Calculated properties

clean TiN(100), bis(cyclopentadienyl)nickel adsorbed, 1.16 nm² cell, gas at 10 Pa | transition-state theory on r2SCAN+rVV10 (remark: not checked against measurements; the adsorbed molecule has a nearly broken bond) | log10 of the equilibrium fractional coverage by the intact molecule, ignoring reactions (250 °C) 0.0